Crystal, Space group, Theory, Root mean square displacement (RMSD) of Sr along the crystallographic a axis at 298 K [Å], rms displacement of Sr along the b axis at 298 K [Å], Root-mean-square displacement of strontium along the c axis at 298 K [Å], Root mean square displacement (RMSD) of La along the crystallographic a axis at 298 K [Å], rms displacement of La along the b axis at 298 K [Å], Root-mean-square displacement of lanthanum along the c axis at 298 K [Å]
RuZnLaSrO₆, Pc, r2SCAN, 0.083, 0.086, 0.085, 0.080, 0.082, 0.082